Simulation summary

formula & symmetry & system & functional & result \\
\hline
Na₄AuSn & Fmmm, orthorhombic & 197Au Mössbauer spectrum & DFT-r2SCAN & Mössbauer quadrupole splitting of gold -3.88 mm/s; V_zz at the Au nucleus -36.5 ×10²¹ V/m²; (V_xx − V_yy)/V_zz at the Au site 0.13 \\
Mg0.75Mn0.25Se & P63mc & random alloy & DFT-HSE06 & computed VBM–CBM gap 3.44 eV \\
MoFeAs₂ & Pmc2₁, orthorhombic & - & r2SCAN+SOC & anisotropy constant K 0.79 MJ/m³; anisotropy energy E_ani 0.30 meV per magnetic atom; μ₀H_a 4.5 T; magnetic hardness parameter κ 2.25; theoretical limit of the magnetic energy product (BH)_max 39 kJ/m³ \\
LaRh₂IrAl₄ & R3̄m, rhombohedral & 193Ir Mössbauer spectrum & DFT-r2SCAN & Mössbauer quadrupole splitting of iridium -0.45 mm/s; V_zz at the Ir nucleus -2.91 ×10²¹ V/m²; (V_xx − V_yy)/V_zz at the Ir site 0.00 \\